The band of the O-H stretch of hydrogen-bonded OH bonded to Si (mixed with the antisymmetric C-H stretch of CH3 bonded to N; C-H stretch of CH3 bonded to N; the lower in wavenumber of 2 such; one mode per cell) at the reacting site after the step O-H* + Mo(NMe2)4 → O-Mo(NMe2)3* + HNMe2 on (101)-oriented alpha-cristobalite SiO2 with 4.9 Q3 Si-OH surface sites per nm² (1.6 nm² cell) was studied in r2SCAN+rVV10 (remark: the product may have lower forms), where its average length of the stretching bonds equals 0.999 Å, its Cartesian force constant of the bonded pair projected onto the bond axis equals 32.6 eV/Å², its contribution of the assigned motion to the band equals 60 % and its H-bond contact distance between H and N equals 1.76 Å.